DFT results

crystal & symmetry & system & method & result \\
\hline
Zr2FeP2 & P63mc & - & r²SCAN+rVV10 & D_calc 6.23 g/cm3; cohesive energy per atom 5.98 eV/atom; electronic density of states at the Fermi level N(EF) 0.225 per eV per atom \\
Fe2WO6 & P4_2/mmc, #131 & - & DFT-PBE & magnetic moment 0.0 μB per atom \\
Ba2LaNbO6 & I4/m, #87 & - & DFT-HSE06 & calculated minimum direct energy gap 4.68 eV \\
Bi8B27O36F9 & P1, #1 & spin-paired calculation & r²SCAN+rVV10 & formation energy per atom -2.3 eV/atom \\
ScMgAl & P-62m, #189 & - & DFT-r2SCAN & D_calc 2.53 g/cm3; energy above the lowest-energy combination of other phases 72 meV per atom; cohesive energy per atom 3.35 eV/atom; electronic density of states at the Fermi level N(EF) 0.21 per eV per atom \\
LuAl(BO3)2 & C2, #5 & - & DFT-r2SCAN & D_calc 5.42 g/cm3; energy above the lowest-energy combination of other phases 63 meV per atom; cohesive energy per atom 6.83 eV/atom \\
LiFeGe & Pmmn & - & DFT-r2SCAN & formation energy per atom -0.1 eV/atom \\
Sr(OH)F·H2O & Pmc21 & - & r²SCAN+rVV10 & D_calc 3.43 g/cm3; energy above the lowest-energy combination of other phases 21 meV per atom; cohesive energy per atom 4.30 eV/atom \\